Computed values

Within SCAN, Cd incorporated on the Al sublattice in beta-Mn-type Mo3Al2C (1 out of 8) is found to have an electronic density of states near the Fermi level (within about 0.4 eV) of 0.596 states/eV per atom.